{"compound": "TaF₅ on bare NiSi(010), Miller indices referred to the Pnma cell with b as the short axis", "system": "molecularly adsorbed at 0.89 per nm²", "method": "r²SCAN+rVV10", "remark": "partly dissociated, with a bond stretched by over 18%; the thin slab distorts; at best metastable, as a reacted form is lower in r2SCAN+rVV10", "minimum Ta-Ni distance between adsorbate Ta and surface Ni [Å]": 2.53, "minimum F-Ni distance between adsorbate F and surface Ni [Å]": 2.21, "minimum F-Si distance between adsorbate F and surface Si [Å]": 1.71, "largest change in Ta-F bond length on adsorption [Å]": 0.378}